3C-SiC [F-43m, No. 216], Sc(Si) center, net spin 1 μB at charge 0 and 0 μB at charge -1 by HSE06 hybrid DFT => generalized coordinate change ΔQ, charge states 0/-1 1.18 amu^½ Å, maximum atomic displacement between charge states 0 and -1 0.16 Å
gaseous Fe(cod)⁻, quartet, anion of: (1,5-cyclooctadiene)iron by PBE0-D3(BJ)//ωB97X-D3(BJ) (remark: the doublet is spin-contaminated, so the true gap may differ much; a ground state's spin is unsure; more diffuse functions might bind the anion more) => electronic energy of the doublet relative to the quartet 0.13 eV
monoclinic ZrO2 [P21/c, No. 14], (F(O)–F(O)) defect complex, charge +1, spin 1/2, on the O site with 3 Zr at a mean 2.09 Å and the O site with 3 Zr at a mean 2.09 Å, about C1 symmetry, nucleus: O with 4 Zr at 2.13 to 2.30 Å, 2.13 Å from the atom with the most spin by r2SCAN on HSE06 geometries (remark: in a test radical the isotropic part was over 25% off the all-electron value) => isotropic hyperfine parameter a for ¹⁷O -3.86 MHz, uniaxial hyperfine constant b of the oxygen-17 nucleus (A∥ = a + 2b) -6.94 MHz
Al-site Ru at the commensurate RuAl(110)/3C-SiC(111) heterointerface, Si-terminated on the SiC side, one antisite atom per 1.64 nm², matched at 13:20 surface cells, rotated by 16.1°, SiC strained by 0.8% and -1.3% by r2SCAN meta-GGA (remark: this method missed its lab check; an idealized interface, with no sites tried inside the SiC; the host has moments that may be an artifact; includes a transfer of charge that parted faces wouldn't have) => antisite-induced change in W_sep per atom, Rice–Wang thermodynamic model, antisite on the SiC fracture surface (negative if embrittling) 1.82 eV, change in work of separation normalised per unit area, antisite on the SiC fracture surface 0.18 J m-2
reactant complex of the gas-phase protolysis Ir(cod)Cp + HCOOH → Ir(HCOO)(cod) + CpH, singlet; cod: 1,5-cyclooctadiene by ωB97M-V//ωB97X-D3(BJ) (remark: not checked against measurements) => enthalpy change from the free reactants at 298 K -36.5 kJ/mol
tetragonal Al2Cu [I4/mcm, No. 140], Re(Al) center by r2SCAN meta-GGA (remark: not checked against measurements) => solution energy of Re relative to bulk Re and bulk Al 0.94 eV
TiN [Fm-3m], open step along [11-2] on the Ti-ended (111) surface, unreconstructed, one layer high, from the vicinal (243) surface with terraces 8.9 Å wide, second lowest-energy edge termination in PBEsol at midway chemical potentials, whose least coordinated atom is Ti with 2 neighbours, stoichiometric by r2SCAN+rVV10 on rescaled PBEsol geometries (remark: run without spin, though a magnetic state lies lower; such dipoles came out smaller than the few measured ones) => step dipole moment per repeat unit (positive when it reduces the work function) 1.117 D
amorphous InGaZnO_x (In/Ga/Zn molar ratio 1/3/6), O atom (bonded to 2 Ga and 1 Zn; 2.87 Å from the defect) at an O vacancy holding one H (charge +1; as H on metal; the missing O was bonded to 2 Ga and 2 Zn; nearest metals Zn at 1.8 Å, Ga at 1.9 Å, Ga at 2.4 Å, Zn at 2.4 Å and Ga at 3.5 Å) by r2SCAN meta-GGA (remark: such values missed their lab check; a learned potential made the glass) => NQCC C_Q for ¹⁷O 5.78 MHz, asymmetry parameter of the nuclear quadrupole interaction 0.38
bilayer of a-HfO2 on top of a-Al2O3, O atom (bonded to 3 Al at 1.76 to 1.83 Å; 2.5 Å from the defect's centre; 3.8 Å into the amorphous Al2O3 from the other interface) at an O vacancy (charge +2; 5.1 Å into the amorphous Al2O3 from the interface) in a stack by HSE06 ΔSCF (remark: atoms' shifts narrowly missed their lab check; one small model of the interface; includes a wider rearrangement of the stack) => EB − ⟨EB⟩ for O 1s (average taken inside the amorphous Al2O3 without the defect) 0.51 eV
a-GaZnO (Ga:Zn = 2:1), Ga atom (bonded to 4 O; 3.51 Å from the defect) at interstitial H (charge -1; as H on metal; nearest metals Zn at 1.6 Å, Zn at 1.7 Å, Zn at 2.8 Å, Ga at 3.0 Å and Zn at 3.1 Å) by LAK on r2SCAN geometries (remark: such values missed their lab check; a learned potential made the glass; usually not the lowest form at this charge) => ⁷¹Ga C_Q 14.3 MHz
(Y, Cl)-codoped TiO2 in the α-PbO2 structure (1 Y_Ti + 1 Cl_O in 16 f.u.), lowest arrangement found, stress-free by GGA-PBEsol (remark: the same calculation in r2SCAN+rVV10 missed its lab check; the rutile cell can't hold a distortion that may lower it; the α-PbO2-type cell is partly reconstructed; these methods wrongly put other TiO2 phases below rutile; the α-PbO2-type cell's phonons weren't tested) => E − E_rutile -17.3 meV per formula unit
O vacancy with added 2 H near the interface of amorphous HfO2 on amorphous SiO2 (model 2), 0.3 Å into the amorphous HfO2 from interface 1 by TASK (remark: one site in one model; a metastable level in HSE06; the passivant doesn't stay bonded at the defect; includes a wider rearrangement of the stack; an unsure charge correction; the same calculation in HSE06 missed its lab check) => +4/+3 trap level above the valence band edge of amorphous HfO2 4.30 eV
cubic ScAl3 [Pm-3m, No. 221], random substitution of aluminum by ruthenium, 2.9 per 100 lattice sites, or 4% of the Al sites, atoms at rest, averaged over directions by PBEsol + Kubo-Greenwood => ρ_res 65.1 μΩ cm, concentration-normalised residual resistivity of the defects 23 μΩ cm per % of sites
cubic Al2Pt [Fm-3m, No. 225], vacancy-mediated silver diffusion, on Al's site, paired with a vacancy of Al, rich limits set by the pure elements or spontaneous vacancies, ignoring other compounds by r2SCAN meta-GGA (remark: this method missed its lab check; diffusion in real samples may be far faster) => Pt-rich activation energy for diffusion via equilibrium vacancies 1.98 eV, Al-rich activation energy for diffusion via equilibrium vacancies 3.43 eV
RuAl [Pm-3m], Nb migration by the vacancy mechanism, on Al's site, paired with a vacancy of Al, rich limits set by the pure elements or spontaneous vacancies, ignoring other compounds by PBEsol on r2SCAN geometries (remark: the same calculation in r2SCAN missed its lab check; the vacancy wasn't relaxed in its final electronic state; diffusion in real samples may be far faster) => Ru-rich activation energy for diffusion via equilibrium vacancies 6.28 eV, Al-rich activation energy for diffusion via equilibrium vacancies 7.53 eV
tetragonal rutile SnO2, (Zn(Sn)–H(i)) defect complex, charge -1, C1 symmetry, local vibrational mode: the 2nd highest of 2, a bend or wag of H across its bond to O by RPBE at r2SCAN's lattice => harmonic frequency ω 1103 cm-1